According to HSE, molybdenum phosphide (MoP) in P-6m2, #187 ([0001], [11-20] shear strain component = +1.5%) has an electronic density of states near the Fermi level (within about 0.2 eV) of 0.288 states/eV per atom, a mean magnitude of the group velocity on the Fermi surface of 7.879 10⁵ m/s, a strain-induced change in total energy of 1.895 meV atom⁻¹ and a stress in shear of 2.877 GPa.
According to OFR2, ordered ScTe0.5S0.5 in P6_3/mmc, #194 (-3.6% (0001) biaxial strain, out-of-plane dimension fixed) has an electronic density of states near the Fermi level (within about 0.2 eV) of 0.283 states/eV per atom, a strain-induced change in total energy of 36.13 meV atom⁻¹ and a mean in-plane normal stress in the tension-positive convention of -8.379 GPa.
According to r²SCAN-L, CaCuSn in P4/nmm, #129 has an electronic density of states near the Fermi level (within about 0.2 eV) of 0.532 states/eV per atom.
At the OFR2 level, CN3Ti2V2 in Imm2, #44 shows an electronic density of states near the Fermi level (within about 0.2 eV) of 0.591 states/eV per atom.